Crystal & Space group & Functional & Result \\
\hline
Ag1 I1 Mn1 O6 & P312, trigonal & r2SCAN shifted to the HSE06 gap & refractive index at long wavelengths 2.34; electronic permittivity 5.47; refractive index at 589 nm 2.62; birefringence at long wavelengths 0.136; birefringence at 589 nm 0.167; onset of direct absorption at 1 per μm 2.40 eV \\
Ba2 Co2 O6 Pa1 & R-3m, rhombohedral & r2SCAN+U & sizes of spin moments (with spin-orbit coupling, Co) 2.15 μB \\